First-principles data

Formula & Case & Method & Remark & Result \\
\hline
amorphous oxide of In and Zn in the atomic ratio 1:2 & Zn atom (with a share of the trapped electrons; neighbours O at 1.99, 2.03 and 2.13 Å; nearest metal Zn at 2.67 Å; 1.44 Å from the defect) at an O vacancy (charge 0; the missing O was bonded to 4 Zn; nearest metals Zn at 1.4 Å, Zn at 1.6 Å, Zn at 1.7 Å, Zn at 2.3 Å and Zn at 3.1 Å) & HSE06 ΔSCF on r²SCAN geometries & not checked against measurements; a learned potential made the glass & XPS chemical shift ΔE$_b$ of the Zn 2p level relative to its mean in the defect-free film 0.09 eV \\
a Si dangling bond (backed by two Si and one O) with added OH near the interface of SiO2 on Si0.75Ge0.25(001) strained to Si & 0.8 Å into the Si0.75Ge0.25 from interface 2 & HISS & one site in one model; the site was built around H, so may be tight; a lower structure may be missing; not checked against measurements & E$_b$ (positive if bound) relative to an isolated OH radical at fixed charge 0 4.45 eV; E$_b$ (positive = bound) vs. free OH radical, E$_F$ = E$_{VBM}$ of Si$_{0.75}$Ge$_{0.25}$ 4.03 eV; E$_b$ relative to an isolated OH radical (positive if bound), E$_F$ at midgap of Si$_{0.75}$Ge$_{0.25}$ 4.45 eV; energy released on binding a free OH radical, E$_F$ at the CBM of Si$_{0.75}$Ge$_{0.25}$ 4.45 eV \\
indium dangling bond with two P neighbours and one O neighbour plus an added F atom, near a HfO$_2$/InP(001) (In-terminated) interface & 1.0 Å into the InP from interface 2, the lower cation-terminated (001) face of InP against HfO2 & HSE06 & one site in one model & M$_{tot}$ (spin) for charge state 0 0.00 μ_B; shortest bond length of the F atom, to In, charge state 0 2.159 Å; intrinsic atomic orbital charge, F atom, q = 0 -0.60 e \\
AlN & Ru atom occupying an Al lattice site (Ru$_{Al}$), charge 0, spin 1/2, about C1 symmetry, nucleus: Ru with 4 N at 2.01 to 2.10 Å, part of the defect and with the most spin & HSE06 & - & integrated spin magnetization in the atom's Voronoi volume 0.698 electrons; l = 0 projected spin population in the atom's PAW sphere 0.002 electrons; atomic p spin population ρ$_p$ (PAW sphere) 0.024 electrons; d-orbital spin population in the atom's PAW sphere 0.602 electrons \\
O2 adsorbed on Ru(0001) precovered with 4.9 C2H5 per nm² & 1.02 nm² cell & rev-vdW-DF2 & an adsorbed state may be short-lived; the layer has a lower arrangement that the search missed; the search may have missed a lower arrangement of the layer & net charge of the adsorbed species by Bader analysis -0.89 e; adsorption-induced work function change 0.41 eV; maximum harmonic vibrational wavenumber of the adsorbate 912 cm⁻¹ \\
rock salt PbSe & Ru interstitial (Ru$_{i}$) & HSE06 & a lower state may be missing; a charge may not be stable; this method missed its lab check & most positive stable charge 3 e \\
pristine Ir(111) & ordered monolayer of the thiol C12H23F3S (R-SH → RS* + ½ H2, R = 12,12,12-trifluorododecyl), 3.14 molecules per nm², 1 per cell & rev-vdW-DF2 & not checked against measurements; a thicker slab probably binds a little more strongly & reaction energy per molecule relative to the uncoated surface and gas-phase molecules (negative = favorable) -2.82 eV; reaction energy per unit area relative to the uncoated surface and gas-phase molecules (negative = favorable) -8.9 eV/nm² \\
the aqueous oxidation of the Si-C bond of Si(OH)2F-CH2SiH3 (a cluster model of SiC or SiCO) by H2O2 with F⁻ & 3 further explicit waters, etchant at 1 mol/L, its parts already together, multistep oxidation & ωB97M-V/SMD//B3LYP-D4 & this method missed its lab check; probably too high, as this functional overestimates saddles with a long O-O bond & in vacuo electronic energy contribution to the free energy of activation at 25 °C 39.5 kJ/mol; implicit solvation term in ΔG‡ (25 °C) 50.4 kJ/mol; zero-point component ΔE$_{ZPE}$ of the Gibbs activation energy at 25 °C -2.8 kJ/mol; thermal enthalpy part of the Gibbs energy barrier at 25 °C -0.5 kJ/mol; activation entropy term −TΔS‡ at 25 °C 54.9 kJ/mol \\
zero-bias MIM junction of FE Hf$_{0.5}$Zr$_{0.5}$O$_2$(001) (Pca2_1) with W(110) on both sides & 8 cation planes thick, ordered alloy, bcc W strained to fit the film, abrupt single-domain model, polarization counted from cubic fluorite, polarized from bottom to top, with one added H atom between cation planes 6 and 7 from the bottom, one per 79 Å², neutral cell & r²SCAN+rVV10 & not checked against measurements & post-relaxation distance from the extra H to its nearest O 0.97 Å; post-relaxation distance from the extra H to its nearest Hf 2.48 Å \\
reaction Rh(hfac)(CO)2* → Rh(CO)2* + hfac* on Rh(211) precovered with 1.1 hfac per nm² & 1.78 nm² cell, hfac: hexafluoroacetylacetonate & harmonic transition-state theory on r²SCAN+rVV10//rev-vdW-DF2 & the same calculation in rev-vdW-DF2 missed its lab check on clean surfaces' barriers; DFT didn't follow the whole path; the slab's lower magnetic state isn't used; may be too fast, as any rise to the separated fragments isn't counted & log10(k$_f$/s⁻¹) at 200 °C -5.5; log10(k$_f$/s⁻¹) at 300 °C -2.1; log10(k$_f$/s⁻¹) at 400 °C 0.3; log10 of the probability of reaction per impinging gas molecule at 300 °C, provided the layer does not block it 0.0 \\
gas-phase reaction CH2CHNCCH2 → CH2CN + CH2CH & - & r²SCAN+rVV10//PBE0-D3(BJ) & not checked against measurements & Δ$_r$H(298 K) 268.2 kJ/mol \\
aqueous half-reaction [TiOCl$_4$(H$_2$O)]²⁻ + H⁺ + e⁻ ⇌ [TiCl$_4$(OH)(H$_2$O)]²⁻ & - & ωB97M-V/SMD//B3LYP-D4 with 12 explicit outer waters & the method's mean absolute error on like measurements is 0.19 V & standard reduction potential on the SHE scale 0.25 V \\